DFT results

rhombohedral vanadium tungsten oxide (V6WO12) (R-3) / r²SCAN / magnetic moment: 0.00 μ_B/atom
cubic intermetallic Mg3CoNiAl (F-43m), double counting: fixed, bands: r2scan, kelvin: 600 / r2SCAN+DMFT at 600 K with a fixed double counting / share of the density of states projected onto magnetic ions at the poorer gap edge in dynamical mean-field theory (0 if there is no gap or a wide band sets it): 0.00 %
CaAl2F8 (C2/m) / r²SCAN / shear elastic modulus: 42 GPa / elastic modulus: 106 GPa
AlMo2N5 (P3m1) / r²SCAN / ΔHf: -0.65 eV/atom
orthorhombic hafnium manganese germanide (HfMnGe) (Pnma), (101) slab / r²SCAN / surface energy σ: 2.12 J/m²
trigonal Cs3SiH3I2 (P3m1) / diffusion Monte Carlo on cohesion (with LDA's fixed nodes, against r2SCAN) / DMC correction to the cohesive energy: 0.10 eV/atom
rhombohedral magnesium zinc iron oxide (MgZn4Fe2O8) (R3m) / r2SCAN+U / ΔHf: -1.78 eV/atom
rhombohedral NiCr2GeO6 (R3) / r2SCAN+U / strain at ultimate tensile strength (UTS): 17 % / σ_ideal (tension ∥ c): 44.2 GPa